| Crystal | Symmetry | Theory | ε_2 at 3 eV excluding the intraband (Drude) term | ε_2 at 5 eV excluding the intraband (Drude) term |
|---|---|---|---|---|
| Ni₅Al₃ | Cmmm | r²SCAN | 8.6 | 11 |